{"formula": "monoclinic BiScO4", "sg": "#13", "xc": "PBEsol", "bulk modulus [GPa]": 141}
{"formula": "orthorhombic Mn3CoRu2As3", "sg": "#38", "xc": "r²SCAN", "bulk modulus [GPa]": 152}
{"formula": "monoclinic C6H4B2N2SeCl6", "sg": "#15", "xc": "r2SCAN+rVV10", "bulk modulus [GPa]": 13}
{"formula": "orthorhombic WMn2B4", "sg": "#71", "xc": "r²SCAN", "bulk modulus [GPa]": 274}
{"formula": "orthorhombic TaW5", "sg": "#65", "xc": "r²SCAN", "bulk modulus [GPa]": 301}
{"formula": "hexagonal KCd(CO3)F", "sg": "#188", "xc": "r2SCAN+rVV10", "bulk modulus [GPa]": 55}
{"formula": "orthorhombic Ta2Nb3B6", "sg": "#65", "xc": "r²SCAN", "bulk modulus [GPa]": 291}
{"formula": "triclinic Cu2ZnGeTe2S2", "sg": "#1", "xc": "r²SCAN", "bulk modulus [GPa]": 66}